Computed values

AgInSnO4 (space group Pmc2_1) by r2SCAN → density ρ 7.303 g/cc, average nearest-neighbor distance 2.093 Å, a-axis length 3.215 Å, unit-cell edge length b 5.755 Å, unit-cell parameter c 9.964 Å, mean distance between the silver site and the 3 closest atoms 2.295 Å
6H-CdI2 (space group P-3m1), (0001) biaxial strain, ε = -1.5% by PBE+D3(BJ) → (0001) out-of-plane strain 1.122 %
KOs2S6 (space group Fd-3m) by PBE → density ρ 4.682 g/cc, average nearest-neighbor distance 2.472 Å, a-axis length 12.02 Å, mean distance between the potassium site and the 6 closest atoms 3.526 Å
VNiSi (space group F-43m), under +1.12% shear between [001] and [110] by PBEsol → magnetic moment 0.29 μB per atom
BiSc2N3 (space group Immm) by PET-MAD-S 1.6+D3(BJ) (machine-learned potential) → bulk modulus 175 GPa
Pt2GeSi (space group P2_1/m) by PBE → mean distance between the platinum site and the 10 closest atoms 2.741 Å
NbMo3C2N2 (space group P3m1), +3.6% (0001) biaxial strain, out-of-plane dimension fixed by r2SCAN → electronic density of states near the Fermi level (within about 0.2 eV) 0.303 states/eV per atom, strain energy Es 62.46 meV atom⁻¹, mean biaxial stress (tension positive) 24.11 GPa
Pt3Ni3GeSi5 (space group Pm), +1.2% shear strain between [010] and [001] by vdW-DF-cx (remark: doubtful) → electronic density of states near the Fermi level (within about 0.4 eV) 0.265 states/eV per atom
wurtzite SiGe, (0001) biaxial strain, ε = +3% by PET-OMAD-S (machine-learned potential) → average volume per atom 22.2 Å³ per atom
CaZrNi4Ge4 (space group C2/m), (100) biaxial strain, ε = -0.5% by PBEsol → electronic density of states near the Fermi level (within about 0.2 eV) 0.721 states/eV per atom, strain energy Es 0.442 meV atom⁻¹, mean biaxial stress (tension positive) -0.709 GPa
Cu2OS (space group P2_1/m) by PBE → electronic density of states near the Fermi level (within about 0.4 eV) 0.509 states/eV per atom
HfOS (space group P213) by PET-OMat-S+D3(BJ) (machine-learned potential) → speed of sound (longitudinal, polycrystalline) 5.180 km s⁻¹, transverse sound velocity vt of the polycrystalline aggregate 2.637 km s⁻¹, elastic-constant Debye temperature TD 356.6 K
Cu2Te (space group Fm-3m) by revTPSS (remark: doubtful) → electronic density of states near the Fermi level (within about 0.2 eV) 0.035 states/eV per atom
SnGeO4 (space group Cmmm), +1.2% uniaxial strain along [010] by PBE+D3 (remark: without LO-TO splitting) → maximum zone-center phonon frequency (no LO-TO splitting) 726 cm-1
LiAlNb2O6 (space group Pmm2) by r2SCAN → average volume per atom 11.5 Å³ per atom
Al4GaN5 (space group R-3m) by PBEsol → density ρ 4.836 g/cc, average nearest-neighbor distance 2.034 Å, a-axis length 2.886 Å, unit-cell parameter c 35.37 Å, mean distance between the aluminum site and the 6 closest atoms 2.031 Å
PbAl2HfO6 (space group P4/mmm) by PBE (remark: doubtful) → hole effective mass mh* harmonically averaged over directions 2.432 m₀
Mn7FeNi8 (space group Fmmm) by PBE → bulk modulus 151 GPa
Ga4Al4P7As (space group P3m1), [0001] axis strained uniaxially by -1% by PBEsol (remark: doubtful) → electron effective mass m* 0.33 m₀
CaY (space group Pm-3m), -1% uniaxial strain along [110] by PET-MAD-S 1.6 (machine-learned potential) → lowest optical-branch frequency at the BZ center (negative for an imaginary mode) 173.0 cm-1
MoSTe, sheet, -2% uniaxial strain along a shortest lattice vector by HSE06@PBE → computed band gap 1.58 eV
Mg4S3Te (space group P3m1) by PBEsol (remark: doubtful) → static εr 7.4
RuNi2Cu (space group P-6m2) by WC → electronic density of states near the Fermi level (within about 0.2 eV) 1.125 states/eV per atom, mean Fermi speed 3.083 10⁵ m/s
MgCd3Zn4O8 (space group P3m1), +0.5% uniaxial strain along [0001] by PBE → average Poisson strain -0.183 %